## ZnO (10-10) (P63mc)/K2Se (111) (Fm-3m) interface
r2SCAN+rVV10 results
work of separation: 0.68 J/m2
shortest distance across the interface: 2.48 Å
interface dipole potential: 2.29 eV